* K4Li2AsP (Amm2), +3% biaxial strain in the (001) plane: DFT-PBE maximum first-shell bond length around lithium 2.491 angstrom, out-of-plane strain normal to (001) -2.081 %
* NaLiC2 (C2/c), (001) in-plane biaxial strain of +1.5%: DFT-PBE maximum first-shell bond length around lithium 2.395 angstrom, out-of-plane strain normal to (001) -1.341 %
* LiBi2NbO6 (Pm), (010) in-plane biaxial strain of +2%: DFT-PBEsol maximum first-shell bond length around lithium 2.149 angstrom, out-of-plane strain normal to (010) -1.581 %
* NaLi2Sc3N3Cl3 (Cm), -1.2% biaxial strain in the (010) plane: DFT-PBEsol maximum first-shell bond length around lithium 2.267 angstrom, out-of-plane strain normal to (010) 0.544 %